{"formula": "wurtzite GaN alloyed with B at 2.08% of the cation sites", "case": "stress-free, one quasi-random Ga47BN48 cell, uniform polarization reversal through the layered hexagonal structure", "xc": "r2SCAN+rVV10", "remark": "this method missed its lab check; real films switch at far lower fields", "Ec,int from the path's maximum slope, forward direction [MV/cm]": 37.6, "backward-switching intrinsic Ec, from the steepest gradient of the energy–polarization path [MV/cm]": 37.6}
{"formula": "TiCl4 on GaN(10-10) capped by one F per surface Ga and one H per surface N", "case": "coverage 1.01 per nm², reacted: split into TiFCl3 (with F from the surface, on F) and Cl (on Ga), 1 Ti-Cl bond opened", "xc": "r2SCAN+rVV10", "remark": "not checked against measurements; other products may be lower", "reaction energy for chemisorption from the gas, with reaction at the surface (negative = exothermic) [eV]": -1.72}
{"formula": "sinoite (Si2N2O)", "case": "Sb incorporated on the Si sublattice, charge +1, atom: Si with 1 O at 1.62 Å and 3 N at 1.70 to 1.74 Å, 3.1 Å from the defect", "xc": "r2SCAN", "ground-state q_Bader(Si) [e]": 3.13, "Bader charge difference Δq of Si (defective minus pristine crystal) [e]": 0.00}
{"formula": "ferroelectric LiNbO3", "case": "Ge incorporated on the Li sublattice", "xc": "HSE06", "remark": "this charge state isn't settled", "minimum Ge–O interatomic distance in charge state +3 [Å]": 1.88, "Δr(Ge) from the lattice site, q = +3 [Å]": 0.16, "minimum Ge–O interatomic distance in charge state +1 [Å]": 2.22, "Δr(Ge) from the lattice site, q = +1 [Å]": 0.09}
{"formula": "Cu (fcc) sigma-3 (111)[1-10] symmetric tilt grain boundary containing Ru", "case": "one solute atom per 0.66 nm²", "xc": "PBEsol", "remark": "the same calculation in r2SCAN missed its lab check", "segregation energy at the most stable site, relative to a substitutional site in bulk Cu (negative = favorable segregation) [eV]": 0.05}
{"formula": "aqueous Ge-H bond breaking on germanium (GeH(GeH3)2-H cluster) with HF as the etching species", "case": "2 further explicit waters, etchant at 1 mol/L, direct path with no adduct", "xc": "ωB97M-V/SMD//B3LYP-D4", "remark": "this method missed its lab check; the change with temperature is unreliable; ωB97M-V's barriers for Ge and SiGe are far above those from measured etch rates", "effective activation Gibbs energy at 80 °C (maximum rise above the lowest preceding minimum, reactants included) [kJ mol⁻¹]": 163.1, "log₁₀(k_TST/s⁻¹) per bond (80 °C, [etchant] = 1 M)": -11.3}
{"formula": "AlMe3 adsorbed on hydroxylated wurtzite ZnO(0001), with 5.6 bridging OH per nm²", "case": "coverage 0.92 per nm², intact", "xc": "HSE06-D3//r2SCAN+rVV10", "remark": "not checked against measurements; partly dissociated, with a bond stretched by over 18%; the slab has an unscreened polarization field; at best metastable, as a reacted form is lower in r2SCAN+rVV10; a bond of the surface opens", "adsorption energy referenced to ½ (AlMe3)2 [eV]": -1.82}
{"formula": "gas-phase proton-transfer reaction MoCl4 + N2H4 → Mo(NH2NH)Cl3 + HCl", "xc": "ωB97X-D3(BJ)", "length of the first reactant's molybdenum–chlorine bond undergoing reaction [Å]": 2.22, "Mayer bond index for the Mo-Cl bond that reacts in the first reactant": 1.12, "Mo partial charge in the first reactant (Hirshfeld scheme) [e]": 0.61, "bond distance d(H–N) (reactant 2, reacting bond) [Å]": 1.02, "Mayer bond index for the H-N bond that reacts in the second reactant": 0.99}
{"formula": "electron-impact cracking of MoSF gas to MoS⁺ + F + 2e⁻", "xc": "B2GP-PLYP-D3(BJ)//ωB97X-D3(BJ)", "remark": "not checked against measurements; spin-contaminated", "thermochemical threshold Eth(0 K) [eV]": 13.05}
{"formula": "the gas-phase ion-pair formation e⁻ + BCl2(O2CH) → BCl(O2CH)⁺ + Cl⁻ + e⁻", "xc": "PBE0-D3(BJ)//ωB97X-D3(BJ)", "remark": "not checked against measurements", "thermochemical threshold Eth(0 K) [eV]": 8.39}
{"formula": "monoclinic ZrO2 (P21/c) alloyed with Ti at 18.8% of the metal sites", "case": "stress-free, one quasi-random Zr26Ti6O64 cell", "xc": "r2SCAN", "average clamped static dielectric constant": 23.4, "minimum principal value of the static relative permittivity tensor at fixed strain": 17.7, "middle principal static relative permittivity at fixed strain": 23.8, "largest principal low-frequency dielectric constant, clamped (fixed strain)": 28.6}
{"formula": "N substituting for O in free-standing monolayer BiOCl", "xc": "rev-vdW-DF2", "remark": "a further charge may be stable", "stable defect charge q (EF = midgap) [e]": -1}